Calculated properties

crystal	space group	system	lab value	theory	remark	result
2H-Au (10$\bar{1}$0) surface	-	10.1 Å film	-	r2SCAN meta-GGA	-	DOS near E$_{F}$ (about ±0.4 eV) 0.323 states/eV per atom
Cr$_{2}$ZnO$_{2}$Se$_{2}$	Cm, monoclinic	-	-	HSE06 hybrid DFT	-	calculated width of the largest electronic gap close to E$_{F}$ 1.445 eV; calculated highest occupied to lowest unoccupied eigenvalue gap 1.445 eV; largest single-site spin moment (m$_{max}$) 2.648 μB
Na3LiS4	P3m1	-	-	DFT (PBEsol)	-	unit cell dimension a 4.346 Å; c-axis lattice parameter 19.93 Å
copper aluminum sulfide (CuAl$_{2}$S$_{4}$)	-	Ge$_\text{Al}$ center (4-fold site) in a sheet, 1 in 8	-	DFT (PBEsol)	doubtful	WF 6.64 eV
half-Heusler ScNiSb	F-43m	(110) surface, 8.5 Å film	-	DFT (PBE)	-	ionisation energy 3.85 eV
InAlN2	Pna21	(100) surface, 11.5 Å film	-	PBE+D3(BJ)	doubtful: it includes the strain energy of another functional's geometry	γ$_{surf}$ 2.04 J m⁻²
L12 Ir$_{3}$V	-	-	-	rev-vdW-DF2	-	DOS near E$_{F}$ (about ±0.2 eV) 0.566 states/eV per atom; mean Fermi speed 4.652 10⁵ m/s
alpha-quartz GeO$_{2}$	P3$_{2}$21, trigonal	Al$_\text{Ge}$ center, 16.7% Al	undoped GeO2 (hexagonal, quartz type, P3121): band gap 6.6 eV	rSCAN	-	calculated width of the largest electronic gap close to E$_{F}$ 3.565 eV; calculated highest occupied to lowest unoccupied eigenvalue gap 0.079 eV